Calculated properties

In the lab, MoS2 (P63/mmc) shows an electron affinity of 4 eV. Within PBE+D3(BJ), a freestanding sheet of rhombohedral MoS2 (3 ML) (remark: doubtful) is found to have an E_vac − E_CBM of 4.21 eV.
AlIn2GaO6 in R3 was studied in MACE-MPA-0 (machine-learned potential), where its Hill shear modulus equals 79.49 GPa, its Young's modulus (Voigt–Reuss–Hill average) equals 207.9 GPa, its C11 equals 314.4 GPa, its C12 equals 152.3 GPa, its C13 equals 109.7 GPa and its C33 equals 262.9 GPa.
The (100) surface of NaTaO3 in Cmcm (7.2 Å film) was studied in MS2 (remark: doubtful: it includes the strain energy of another functional's geometry), where its surface energy γ equals 0.31 J m⁻².
Within GGA-PBE, Zr substituting for Ta in VTaC2 in P4/mmm (1 in 8) (remark: doubtful: the cell may not be fully relaxed) is found to have a density of states within about 0.4 eV of the Fermi energy of 0.511 states/eV per atom.